We ran rSCAN on GaInSSe (space group P-6m2) (-1% [1-100] uniaxial strain) and found that its theoretical band gap is 1.05 eV.
We ran EAM (force field) on Al4NiPt3 (space group R3) (ε_biax = -0.5% in the (0001) plane) and found that its average volume per atom is 14.8 Å³ per atom.
When MnTiSr2O6 (space group P4/mmm) (ε_biax = +1.6% in the (001) plane) is calculated with PBE (remark: not the ground state; doubtful), the average DOS within approximately ±0.2 eV of the Fermi level is 0.121 states/eV per atom and the spin polarisation in the vicinity of the Fermi level is 55.73 %.
When monoclinic AlNbO4 (space group C2/m) (-0.5% uniaxial strain along [100]) is calculated with RPBE (remark: doubtful), the electron effective mass m* is 1.39 m₀.
When RuBiO3 (space group R3c) is calculated with PBEsol, the K0 is 187 GPa.
When Zn4Te2SSe (space group Amm2) (P = 2 GPa) is calculated with Stillinger-Weber (force field), the average volume per atom is 24.3 Å³ per atom.
We ran PBE+D3(BJ) on WReS4 (space group Pm) (+1.5% [100] uniaxial strain) and found that its longest Re–X distance (X = first-shell neighbor) is 2.409 Å and its mean transverse strain ε_trans is -0.363 %.
When Zn3Ni10Si3 (space group Amm2) is calculated with MACE-MPA-0 (machine-learned potential), the Voigt–Reuss–Hill shear modulus is 63.12 GPa and the Young's modulus (Voigt–Reuss–Hill average) is 168.1 GPa.
We ran AM05 on Ga2PtIrSc4 (space group R-3m) (+1.6% biaxial strain in (0001), no Poisson relaxation) and found that its theoretical band gap is 0.00 eV.
When thallium lead iodide (TlPbI3) (space group Pm-3m) (same cell size and shape as CsPbI3) is calculated with PBEsol, the theoretical minimum direct energy gap is 1.437 eV. As measured, unstrained TlPbI3 (Cmcm) has a band gap of 2.3 eV.
When RbAlO2 (space group Fd-3m) is calculated with PBE (remark: doubtful), the orientationally averaged effective hole mass (harmonic average) is 1.797 m₀.
When ordered CaSe0.25Te0.75 (space group P-4m2) is calculated with PBEsol, the theoretical band gap is 2.30 eV.
We ran PET-OMat-S+D3(BJ) (machine-learned potential) on Sc2YN3 (space group C2/m) (ε_biax = +1% in the (100) plane) and found that its energy difference ΔE with respect to the unstrained lattice is 3.174 meV per atom and its average in-plane stress (tensile positive) is 4.083 GPa.
We ran PBEsol on CoRu2Mo (space group P-6m2) and found that its magnetization M is 0.33 μB per atom.
When Al2PtCo (space group P4/mmm) is calculated with RPBE (remark: doubtful: it includes the strain energy of another functional's geometry), the E_form is -0.71 eV atom⁻¹.
We ran PBE on NbTaLi2O6 (space group R-3) (+3% [0001] uniaxial strain) and found that its mean transverse strain ε_trans is -0.902 %.
When PbTiO3 (space group Pm-3m) (on the lattice of PbZrO3) is calculated with B3PW91, the theoretical band gap is 3.07 eV.
We ran PBEsol on ZnCdMgO3 (space group P-3m1) (ordered P-3m1 structure with 33% unlike-atom pairs) and found that its E_form is -1.73 eV atom⁻¹.
When Pt4ZrY (space group F-43m) is calculated with PBEsol, the average volume per atom is 17.7 Å³ per atom.
We ran r²SCAN+D3(BJ) on Cd3Br4Cl2 (space group P-1) (-2.4% biaxial strain in the (100) plane) and found that its energy difference ΔE with respect to the unstrained lattice is 7.406 meV per atom and its average in-plane stress (tensile positive) is -1.677 GPa.
We ran LDA on Si3N2O3 (space group Cmc2_1) and found that its electron effective mass m* is 0.57 m₀.
We ran MACE-MPA-0 (machine-learned potential) on NiPdCoSi6 (space group Imm2) (-1.6% [010] uniaxial strain) and found that its energy difference ΔE with respect to the unstrained lattice is 0.897 meV per atom and its tension-positive uniaxial stress is -1.225 GPa.
When SnCdSi2O7 (space group C2) is calculated with PBE, the a-axis lattice constant is 6.856 Å, the unit-cell parameter b is 8.640 Å, the c-axis lattice parameter is 4.714 Å, the crystallographic density Dx is 4.865 g cm⁻³, the average nearest-neighbor distance is 1.733 Å and the conventional unit cell angle β is 102.6 degrees.
When NiSi (space group Pmmn) is calculated with PBE, the average DOS within approximately ±0.2 eV of the Fermi level is 0.274 states/eV per atom and the mean magnitude of the group velocity on the Fermi surface is 5.870 10⁵ m/s.